With r²SCAN with semicore states, we obtain for an O atom (bonded to 4 In at 2.09 to 2.32 Å) in In2O3 in the amorphous phase (defect-free, quenched sample 6) (remark: such values missed their lab check; a learned potential made the glass) a ¹⁷O C_Q of 5.06 MHz. Calculations on an O atom (bonded to 4 Zn; 3.80 Å from the defect) at interstitial H (charge -1; as a hydroxyl; nearest metals Zn at 2.5 Å, Zn at 2.5 Å, Zn at 2.5 Å, Zn at 2.8 Å and Ga at 3.2 Å) in non-crystalline In–Ga–Zn oxide with [In]:[Ga]:[Zn] = 1:1:4 with DFT-r2SCAN (remark: such values missed their lab check; a learned potential made the glass; it may ionize in a larger cell; metals trap two of the electrons, and in HSE06 such forms are almost never as stable as charge +1) yield a ¹⁷O C_Q of 1.95 MHz and a η (EFG) of 0.12. With LAK on r²SCAN geometries, we obtain for an O atom (bonded to 3 In and 1 Ga at 1.86 to 2.34 Å) in a-InGaO (In:Ga = 1:2) (defect-free, quenched sample 7) (remark: such values missed their lab check; a learned potential made the glass) a ¹⁷O C_Q of -2.31 MHz. With HSE06 on r²SCAN geometries, we obtain for an O atom (bonded to 1 In, 1 Ga and 1 Zn; 2.82 Å from the defect) at an O vacancy holding one H (charge -1; as H on metal; the missing O was bonded to 3 In; nearest metals In at 1.8 Å, In at 2.3 Å, In at 2.5 Å, Zn at 2.9 Å and Ga at 3.0 Å) in non-crystalline In–Ga–Zn oxide with [In]:[Ga]:[Zn] = 2:3:1 (remark: such values missed their lab check; a learned potential made the glass; metals trap two of the electrons, and in HSE06 such forms are almost never as stable as charge +1) a ¹⁷O C_Q of 3.12 MHz. With DFT-r2SCAN, we obtain for an O atom (bonded to 3 Zn; 2.82 Å from the defect) at an O vacancy holding one H (charge +1; as H on metal; the missing O was bonded to 1 Ga and 3 Zn; nearest metals Ga at 1.8 Å, Zn at 2.0 Å, Zn at 2.5 Å, Zn at 2.7 Å and Ga at 3.2 Å) in a-GaZnO (Ga:Zn = 1:5) (remark: such values missed their lab check; a learned potential made the glass) a ¹⁷O C_Q of 3.66 MHz and a η (EFG) of 0.30. With DFT-r2SCAN, we obtain for an O atom (bonded to 3 In; 2.69 Å from the defect) at an O vacancy holding two H (charge +2; as one H on metal and a hydroxyl; the missing O was bonded to 4 In; nearest metals In at 1.9 Å, In at 2.4 Å, In at 2.5 Å, In at 2.9 Å and Zn at 3.5 Å) in a-InZnO (In:Zn = 2:1) (remark: such values missed their lab check; a learned potential made the glass) a ¹⁷O C_Q of 4.34 MHz and a η (EFG) of 0.14. With HSE06 on r²SCAN geometries, we obtain for an O atom (bonded to 1 In and 3 Zn; 3.07 Å from the defect) (the lower in coupling of 2 such) at an O vacancy (charge 0; the missing O was bonded to 4 Zn; nearest metals Zn at 1.5 Å, Zn at 1.6 Å, Zn at 1.7 Å, Zn at 2.9 Å and Zn at 3.2 Å) in non-crystalline In–Ga–Zn oxide with [In]:[Ga]:[Zn] = 5:1:6 (remark: such values missed their lab check; a learned potential made the glass) a ¹⁷O C_Q of -2.55 MHz. With LAK on r²SCAN geometries, we obtain for an O atom (bonded to 2 In and 1 Zn; to 3 In and 1 Zn without the defect; 3.19 Å from the defect) at an O vacancy holding one H (charge -1; as H on metal; the missing O was bonded to 4 Zn; nearest metals Zn at 1.6 Å, Zn at 1.6 Å, Zn at 1.8 Å, Zn at 2.1 Å and Zn at 3.3 Å) in a-InZnO (In:Zn = 1:2) (remark: such values missed their lab check; a learned potential made the glass; it may ionize in a larger cell; metals trap two of the electrons, and in HSE06 such forms are almost never as stable as charge +1) a ¹⁷O C_Q of 2.57 MHz. With LAK on r²SCAN geometries, we obtain for an O atom (of a hydroxyl; neighbours Ga at 1.89 Å (which has 4 O), Zn at 2.15 Å (4 O), Zn at 2.15 Å (5 O); H at 0.977 Å; 0.98 Å from the defect) at interstitial H (charge +1; as a hydroxyl; nearest metals Ga at 2.3 Å, Zn at 2.6 Å, Zn at 2.6 Å, Ga at 3.1 Å and Zn at 3.1 Å) in amorphous Ga-Zn oxide (Ga:Zn = 2:1) (remark: such values missed their lab check; a learned potential made the glass) a ¹⁷O C_Q of -6.44 MHz and a η (EFG) of 0.74. Calculations on an O atom (bonded to 2 In and 1 Zn; 3.24 Å from the defect) at interstitial H (charge -1; as H on metal; nearest metals Zn at 1.7 Å, In at 1.8 Å, Zn at 2.7 Å, Zn at 2.8 Å and Zn at 3.0 Å) in non-crystalline In–Ga–Zn oxide with [In]:[Ga]:[Zn] = 2:1:3 with HSE06 on r²SCAN geometries (remark: such values missed their lab check; a learned potential made the glass; usually not the lowest form at this charge; includes a lasting rearrangement of the glass) yield a ¹⁷O C_Q of 4.70 MHz. Calculations on an O atom (bonded to 4 In at 2.19 to 2.28 Å) in amorphous In-Ga-Zn oxide (In:Ga:Zn = 4:1:1) (defect-free, quenched sample 5) with r²SCAN with semicore states (remark: such values missed their lab check; a learned potential made the glass; the sign means little, as η is near 1) yield a ¹⁷O C_Q of 2.17 MHz. With LAK on r²SCAN geometries, we obtain for an O atom (bonded to 1 In and 3 Zn; 2.91 Å from the defect) at interstitial H (charge -1; as H on metal; nearest metals Zn at 1.7 Å, Zn at 1.7 Å, Zn at 2.1 Å, Zn at 2.6 Å and In at 3.1 Å) in a-InZnO (In:Zn = 1:5) (remark: such values missed their lab check; a learned potential made the glass; usually not the lowest form at this charge) a ¹⁷O C_Q of -1.45 MHz. With LAK on r²SCAN geometries, we obtain for an O atom (bonded to 3 Ga at 1.85 to 1.89 Å) in amorphous In-Ga oxide (In:Ga = 1:1) (defect-free, quenched sample 8) (remark: such values missed their lab check; a learned potential made the glass) a ¹⁷O C_Q of 4.21 MHz. Calculations on an O atom (bonded to 1 In and 3 Zn; 3.73 Å from the defect) at interstitial H (charge +1; as a hydroxyl; nearest metals Zn at 2.3 Å, Zn at 2.3 Å, Zn at 2.6 Å, Zn at 2.9 Å and In at 3.0 Å) in amorphous In-Zn oxide (In:Zn = 1:1) with DFT-r2SCAN (remark: such values missed their lab check; a learned potential made the glass) yield a ¹⁷O C_Q of 2.28 MHz and a η (EFG) of 0.77. With LAK on r²SCAN geometries, we obtain for an O atom (bonded to 2 Ga and 2 Zn at 1.86 to 2.45 Å) in a-GaZnO (Ga:Zn = 1:2) (defect-free, quenched sample 4) (remark: such values missed their lab check; a learned potential made the glass) a ¹⁷O C_Q of -3.45 MHz. Calculations on an O atom (bonded to 1 In and 2 Ga; 3.16 Å from the defect) at an O vacancy (charge +2; the missing O was bonded to 1 Ga and 2 Zn; nearest metals Ga at 2.2 Å, Zn at 2.4 Å, Zn at 2.6 Å, Ga at 3.2 Å and Ga at 3.5 Å) in non-crystalline In–Ga–Zn oxide with [In]:[Ga]:[Zn] = 1:4:1 with LAK on r²SCAN geometries (remark: such values missed their lab check; a learned potential made the glass; includes a lasting rearrangement of the glass) yield a ¹⁷O C_Q of 4.02 MHz. Calculations on an O atom (bonded to 3 Ga; 2.92 Å from the defect) at interstitial H (charge -1; as a hydroxyl; nearest metals Zn at 2.4 Å, Ga at 2.5 Å, Ga at 2.6 Å, Zn at 2.6 Å and Ga at 2.9 Å) in a-GaZnO (Ga:Zn = 1:1) with HSE06 on r²SCAN geometries (remark: such values missed their lab check; a learned potential made the glass; metals trap two of the electrons) yield a ¹⁷O C_Q of 5.60 MHz. With LAK on r²SCAN geometries, we obtain for an O atom (bonded to 4 Zn at 1.94 to 2.04 Å) in a-InZnO (In:Zn = 1:3) (defect-free, quenched sample 7) (remark: such values missed their lab check; a learned potential made the glass) a ¹⁷O C_Q of -1.53 MHz. With DFT-r2SCAN, we obtain for an O atom (bonded to 2 Ga and 1 Zn; 2.93 Å from the defect) at an O vacancy holding one H (charge +1; as H on metal; the missing O was bonded to 1 In, 1 Ga and 2 Zn; nearest metals Ga at 1.8 Å, Zn at 2.2 Å, In at 2.5 Å, Zn at 2.9 Å and Ga at 3.2 Å) in non-crystalline In–Ga–Zn oxide with [In]:[Ga]:[Zn] = 1:1:2 (remark: such values missed their lab check; a learned potential made the glass) a ¹⁷O C_Q of 5.22 MHz and a η (EFG) of 0.49. Calculations on an O atom (bonded to 2 Ga and 2 Zn; 3.56 Å from the defect) at interstitial H (charge +1; as a hydroxyl; nearest metals Ga at 2.4 Å, Zn at 2.6 Å, Ga at 2.6 Å, Zn at 3.1 Å and Ga at 3.1 Å) in amorphous Ga-Zn oxide (Ga:Zn = 5:1) with DFT-r2SCAN (remark: such values missed their lab check; a learned potential made the glass; includes a lasting rearrangement of the glass; the sign means little, as η is near 1) yield a ¹⁷O C_Q of 3.23 MHz and a η (EFG) of 0.91. With LAK on r²SCAN geometries, we obtain for an O atom (bonded to 3 Ga; 3.70 Å from the defect) at interstitial H (charge -1; as H on metal; nearest metals Ga at 1.5 Å, Ga at 2.6 Å, Ga at 2.6 Å, Ga at 2.7 Å and Ga at 3.4 Å) in Ga2O3 in the amorphous phase (remark: such values missed their lab check; a learned potential made the glass; usually not the lowest form at this charge) a ¹⁷O C_Q of 4.24 MHz. Calculations on an O atom (of a hydroxyl; neighbours Zn at 2.10 Å (which has 3 O), In at 2.30 Å (6 O), In at 2.36 Å (6 O); H at 0.981 Å; 0.98 Å from the defect) at interstitial H (charge -1; as a hydroxyl; nearest metals In at 2.6 Å, Zn at 2.8 Å, In at 2.8 Å, In at 2.9 Å and In at 3.0 Å) in non-crystalline In–Ga–Zn oxide with [In]:[Ga]:[Zn] = 3:1:1 with DFT-r2SCAN (remark: such values missed their lab check; a learned potential made the glass; it may ionize in a larger cell; metals trap two of the electrons, and in HSE06 such forms are almost never as stable as charge +1; includes a lasting rearrangement of the glass) yield a ¹⁷O C_Q of -5.69 MHz and a η (EFG) of 0.29. Calculations on an O atom (neighbours Ga at 1.81 Å (which has 4 O), Zn at 1.97 Å (5 O), In at 2.12 Å (4 O); 3.86 Å from the defect) at interstitial H (charge -1; as H on metal; nearest metals In at 1.8 Å, In at 2.2 Å, Zn at 2.4 Å, Ga at 3.1 Å and Ga at 3.3 Å) in InGaZnO4 in the amorphous phase with HSE06 on r²SCAN geometries (remark: such values missed their lab check; a learned potential made the glass; usually not the lowest form at this charge; includes a lasting rearrangement of the glass) yield a ¹⁷O C_Q of 5.58 MHz and a η (EFG) of 0.41. Calculations on an O atom (bonded to 1 In and 2 Ga at 1.82 to 2.13 Å) (the highest in coupling of 3 such) in amorphous In-Ga oxide (In:Ga = 1:5) (defect-free, quenched sample 8) with LAK on r²SCAN geometries (remark: such values missed their lab check; a learned potential made the glass) yield a ¹⁷O C_Q of 5.98 MHz. Calculations on an O atom (bonded to 1 In, 1 Ga and 1 Zn; to 1 In, 2 Ga and 1 Zn without the defect; 3.02 Å from the defect) at interstitial H (charge +1; as a hydroxyl; nearest metals Zn at 2.4 Å, Zn at 2.4 Å, Zn at 2.5 Å, Ga at 2.6 Å and Zn at 2.6 Å) in non-crystalline In–Ga–Zn oxide with [In]:[Ga]:[Zn] = 1:3:6 with DFT-r2SCAN (remark: such values missed their lab check; a learned potential made the glass) yield a ¹⁷O C_Q of 4.05 MHz and a η (EFG) of 0.81. Calculations on an O atom (bonded to 4 In; 3.37 Å from the defect) at an O vacancy (charge +2; the missing O was bonded to 4 In; nearest metals In at 2.1 Å, In at 2.4 Å, In at 2.6 Å, In at 3.1 Å and In at 3.1 Å) in a-InZnO (In:Zn = 5:1) with DFT-r2SCAN (remark: such values missed their lab check; a learned potential made the glass) yield a ¹⁷O C_Q of -2.12 MHz and a η (EFG) of 0.25. With r²SCAN with semicore states, we obtain for an O atom (bonded to 1 In and 3 Ga at 1.95 to 2.34 Å) in a-InGaO (In:Ga = 2:1) (defect-free, quenched sample 3) (remark: such values missed their lab check; a learned potential made the glass; the sign means little, as η is near 1) a ¹⁷O C_Q of -2.22 MHz.